Simulation summary

* Bi3KCs [Fmmm]: PET-MAD-S 1.6 (machine-learned potential) (remark: doubtful: it relaxed to a cell whose proportions differ from the given one's by over 8%) bulk elastic modulus 10 GPa
* BiCo2AsS2 [P2_1]: r²SCAN enthalpy of formation -0.30 eV per atom
* Sn3VS7Se [P3m1], -3% biaxial strain in the (0001) plane: r²SCAN density of electronic states g(E) within roughly 0.4 eV on either side of the Fermi level 0.265 states/eV per atom, spin polarization near the Fermi level 73.11 %, maximum atom-resolved spin moment 1.295 μB
* MgAu2SiS3Se [Cm]: r²SCAN strong-absorption edge at α = 10 × 10⁴ cm⁻¹ 2.593 eV, optical reflectance for 589 nm light 26.55 %, real part of the complex refractive index at 589 nm 3.117, extinction coefficient at 589 nm 0.159, real part of the complex refractive index at 193 nm 2.210, extinction coefficient at 193 nm 1.637
* alpha-V2Mg2O7 [P2_1/c]: PET-OMAD-S (machine-learned potential) lowest ω_opt(Γ) (< 0 if imaginary) 110.6 cm-1
* Ti7Ru [I4/mmm]: HSE enthalpy of formation -0.11 eV per atom
* MoHf2Se6 [C2/m]: r2SCAN+rVV10 ρ 6.938 g/cc, ⟨d_NN⟩ 2.624 Å, unit-cell parameter a 16.54 Å, b-axis lattice constant 3.683 Å, unit-cell parameter c 7.618 Å, lattice angle β of the conventional cell 107.1 deg
* MoFeS4Cl [P4/nmm]: rVV10 enthalpy of formation -0.43 eV per atom
* Ir2MgGe2 [Pmmn]: HSE (remark: doubtful: it includes the strain energy of another functional's geometry) enthalpy of formation -0.45 eV per atom
* Sc2SiO5 [Pnma]: GGA-PBEsol electron effective mass m* 1.73 mₑ
* GaMgAg2La4 [R-3m]: PET-OMat-S (machine-learned potential) enthalpy of formation -0.30 eV per atom
* TiMnSb2 [P-3m1]: r²SCAN volume per atom 21.8 Å³/atom
* ZrHf3Sb2As2 [P-3m1], -1.5% biaxial strain in the (10-10) plane: r²SCAN unit-cell parameter c 25.98 Å, ρ 9.855 g/cc, ⟨d_NN⟩ 2.711 Å, min. Sb–1NN distance 2.907 Å, maximum distance from Sb to its first-shell neighbors 2.951 Å, out-of-plane strain ε_⊥ for the (10-10) orientation 1.601 %
* Al3Ni2RhHf3 [P-62m]: r2SCAN-L theoretical band gap 0.00 eV
* CaBa2As2 [Cmc2_1]: GGA-PBEsol harmonic average of the effective mass of holes over crystal directions 0.450 mₑ
* Sn3Si3N8 [C2], +1.5% uniaxial strain along [001]: GGA-PBEsol volume per atom 12.1 Å³/atom